Computed values

wet-etch step in which HF in water breaks the Ti-O bond of the TiO2 cluster model Ti(OH)3-OTi(OH)3, 3 further explicit waters, etchant at 1 mol/L, a path on which the metal first binds the new group; PBE0-D3(BJ)/SMD//B3LYP-D4 (remark: this method missed its lab check; the change with temperature is unreliable; the metal has fewer neighbors than in many solids, so may react far more easily than its film; the metal may hold too few waters; ωB97M-V's barriers on metals are below measured ones; forms with a further bridge, which can be much lower, were left out); log10 of the per-bond transition state theory rate in s⁻¹ at 80 °C in 1 M etchant: 6.3
acid hydrolysis of the Si–N bond in the silicon nitride cluster model Si(NH2)2F-NHSiH3 by H3O⁺ in aqueous solution, 1 further explicit water, etchant at 1 mol/L, associative path; DLPNO-CCSD(T)/CBS//B3LYP-D4 plus ωB97M-V/SMD solvation (remark: this method missed its lab check; the change with temperature is unreliable; probably overstates the barrier, as another protonated group would leave first; with so few waters the separated reactants lie too high, so the etchant seems too reactive; ωB97M-V's Si-N barriers are far below those from measured etch rates); log10 of the per-bond transition state theory rate in s⁻¹ at 80 °C in 1 M etchant: 0.3; log10 of the per-bond transition state theory rate in s⁻¹ at 160 °C in 1 M etchant: 2.3
breaking of the Si-C bond by H2O attack on Si(OH)F2-CH3 (a molecular model of low-k organosilicate) in aqueous media, 3 further explicit waters, in pure water, associative path; DLPNO-CCSD(T)/CBS//B3LYP-D4 plus ωB97M-V/SMD solvation (remark: this method missed its lab check; the change with temperature is unreliable); log10 of the Eyring rate constant per bond (s⁻¹) in pure water at 80 °C: -14.7; log10 of the Eyring rate constant per bond (s⁻¹) in pure water at 160 °C: -11.2
Si–F bond scission by OH⁻(aq) in the Si(SiH3)3–F cluster representing a halogen-etched Si surface, 6 further explicit waters, etchant at 1 mol/L, associative path; PBE0-D3(BJ)/SMD//B3LYP-D4 (remark: this method missed its lab check; the change with temperature is unreliable; rough, as its top isn't a saddle); log10 of the per-bond transition state theory rate in s⁻¹ at 80 °C in 1 M etchant: 7.5
H3O⁺-assisted cleavage of the Si–O bond by H3PO4 in water for the Si(OSiH3)(OH)2-OSiH3 cluster model of SiO2, 3 further explicit waters, etchant at 1 mol/L, its parts already together, associative path; PBE0-D3(BJ)/SMD//B3LYP-D4 (remark: this method missed its lab check; the change with temperature is unreliable); log10(k_Eyring/s⁻¹) per bond at 80 °C with 1 mol/L pre-associated etchant: 1.7; log10(k_Eyring/s⁻¹) per bond at 160 °C with 1 mol/L pre-associated etchant: 1.7
the aqueous cleavage of the Si-O bond of Si(OSiH3)2(OH)-OSiH3 (a cluster model of SiO2) by OH⁻, 3 further explicit waters, etchant at 1 mol/L, associative path; ωB97M-V/C-PCM//B3LYP-D4 (remark: this method missed its lab check; the change with temperature is unreliable); log10 of the per-bond transition state theory rate in s⁻¹ at 80 °C in 1 M etchant: 3.0
aqueous Si–Si bond cleavage in SiH2(SiH3)-SiH3 (a cluster model of silicon) by H2O with the assistance of NH3, 3 further explicit waters, etchant at 1 mol/L, associative path; ωB97M-V/C-PCM//B3LYP-D4 (remark: this method missed its lab check; the change with temperature is unreliable); log10 of the per-bond transition state theory rate in s⁻¹ at 80 °C in 1 M etchant: -2.0
reaction of Si(NH2)3-NHSi(OH)3 (SiN cluster model) with liquid water to break the Si-N bond, 3 further explicit waters, in pure water, associative path; PBE0-D3(BJ)/SMD//B3LYP-D4 (remark: this method missed its lab check; the change with temperature is unreliable; probably overstates the barrier, as another protonated group would leave first; ωB97M-V's Si-N barriers are far below those from measured etch rates); log10 of the Eyring rate constant per bond (s⁻¹) in pure water at 80 °C: 4.7; log10 of the Eyring rate constant per bond (s⁻¹) in pure water at 160 °C: 4.7
aqueous oxidation of the Si-B bond of Si(OH)3-BH3⁻ (a cluster model of boron-doped silicon) by H2O2, 3 further explicit waters, etchant at 1 mol/L, one-step oxidation; LC-ωPBE-D3(BJ)/SMD//B3LYP-D4 (remark: this method missed its lab check; the change with temperature is unreliable; B3LYP-D4 and ωB97M-V disagree, so the saddle may be misplaced); log10 of the per-bond transition state theory rate in s⁻¹ at 80 °C in 1 M etchant: -13.9
the aqueous cleavage of the Zn-O bond of Zn(OH)(H2O)2-OZn(OH)(H2O)2 (a cluster model of an oxide of In, Ga, Zn or Sn, such as IGZO or ITO) by NH2OH (by its O), 3 further explicit waters, etchant at 1 mol/L, a path on which the metal first binds the new group; ωB97M-V/C-PCM//B3LYP-D4 (remark: this method missed its lab check; the change with temperature is unreliable; the metal has fewer neighbors than in many solids, so may react far more easily than its film; the metal may hold too few waters; ωB97M-V's barriers on metals are below measured ones; forms with a further bridge, which can be much lower, were left out); log10 of the per-bond transition state theory rate in s⁻¹ at 80 °C in 1 M etchant: 6.7
aqueous cleavage of the Si-Si bond of SiH(OSiH3)2-SiH3 (a cluster model of silicon's native oxide) by F⁻, 3 further explicit waters, etchant at 1 mol/L, associative path; LC-ωPBE-D3(BJ)/SMD//B3LYP-D4 (remark: this method missed its lab check; the change with temperature is unreliable; B3LYP-D4 and ωB97M-V disagree, so the saddle may be misplaced); log10 of the per-bond transition state theory rate in s⁻¹ at 80 °C in 1 M etchant: -0.1
aqueous cleavage of the Si-N bond of Si(NHSiH3)2(OH)-NHSiH3 (a cluster model of silicon nitride) by water (helped by NH4⁺), 3 further explicit waters, etchant at 1 mol/L, associative path; ωB97M-V/C-PCM//B3LYP-D4 (remark: this method missed its lab check; the change with temperature is unreliable; ωB97M-V's Si-N barriers are far below those from measured etch rates); log10 of the per-bond transition state theory rate in s⁻¹ at 80 °C in 1 M etchant: -2.0
the aqueous cleavage of the Hf-N bond of Hf(OH)3-NH2 (a cluster model of the oxidised surface of a nitride of Hf) by H2O2 (keeping its O-O bond), 3 further explicit waters, etchant at 1 mol/L, a path on which the metal first binds the new group; ωB97M-V/C-PCM//B3LYP-D4 (remark: this method missed its lab check; the change with temperature is unreliable; the metal has fewer neighbors than in many solids, so may react far more easily than its film; the metal may hold too few waters; ωB97M-V's barriers on metals are below measured ones); log10 of the per-bond transition state theory rate in s⁻¹ at 80 °C in 1 M etchant: 4.5
aqueous Sc(OH)F(H2O)-OSc(OH)2(H2O) + F⁻ reaction (Sc–O cleavage, Sc2O3 cluster model), 3 further explicit waters, etchant at 1 mol/L, a path on which the metal first binds the new group; LC-ωPBE-D3(BJ)/SMD//B3LYP-D4 (remark: this method missed its lab check; the change with temperature is unreliable; the metal has fewer neighbors than in many solids, so may react far more easily than its film; the metal may hold too few waters; ωB97M-V's barriers on metals are below measured ones; forms with a further bridge, which can be much lower, were left out); log10 of the per-bond transition state theory rate in s⁻¹ at 80 °C in 1 M etchant: 5.3
the aqueous cleavage of the Si-O bond of Si(OH)2(O⁻)-OSiH3 (a cluster model of SiO2 in an alkali) by water, 3 further explicit waters, in pure water, associative path; LC-ωPBE-D3(BJ)/SMD//B3LYP-D4 (remark: this method missed its lab check; the change with temperature is unreliable); log10 of the Eyring rate constant per bond (s⁻¹) in pure water at 80 °C: 4.2; log10 of the Eyring rate constant per bond (s⁻¹) in pure water at 160 °C: 5.5
aqueous reaction of water with Si(NHSiH3)2F-NHSiH3 (a model cluster for silicon nitride) that breaks the Si–N bond with the help of H2PO4⁻, 3 further explicit waters, etchant at 1 mol/L, associative path; ωB97M-V/C-PCM//B3LYP-D4 (remark: this method missed its lab check; the change with temperature is unreliable; ωB97M-V's Si-N barriers are far below those from measured etch rates); log10 of the per-bond transition state theory rate in s⁻¹ at 80 °C in 1 M etchant: 3.6; log10 of the per-bond transition state theory rate in s⁻¹ at 160 °C in 1 M etchant: 3.2